According to DFT (r2SCAN), AlN$_{4}$PZn$_{2}$ (I$\bar{4}$) has a V/N of 10.4 Å³/atom. At the evGW@r2SCAN level, F$_{6}$KTa (R$\bar{3}$m) shows a calculated minimum direct band gap of 12.46 eV. At the DFT (r2SCAN) level, AgCuInTe$_{4}$Tl (I$\bar{4}$) shows a V/N of 32.7 Å³/atom. According to vdW-DF3-opt1, Hf$_{3}$OZr (Pm$\bar{3}$m) has a V/N of 17.8 Å³/atom.